Q: What does PBEsol on r2SCAN geometries give for the model's 40 Ti atoms bonded to six N in the electrode in a stack of orthorhombic Hf0.5Zr0.5O2 between TiN(111) electrodes (remark: atoms' shifts narrowly missed their lab check; one small model of the interface; the stack's own moments are left out)?
A: The mean Ti 2p XPS binding-energy shift (initial-state approximation, referenced to the mean line position inside the electrode) is 0.00 eV, the lower end of the range of initial-state Ti 2p XPS shifts relative to the mean line within the electrode is -0.14 eV and the maximum initial-state Ti 2p core-level shift relative to the mean line inside the electrode is 0.11 eV.